compound, system, theory, remark, defect level (0/-1) above EV of a-InGaZnO4 [eV]
interstitial H near the interface of amorphous SiO2 on amorphous InGaZnO4 (model 2), "5.0 Å into the amorphous SiO2 from interface 2, bonded to 1 O at charge +1, bonded to 1 Si at charge -1", r2SCAN meta-GGA, one site in one model; a metastable level in HSE06; the same calculation in HSE06 missed its lab check, 1.06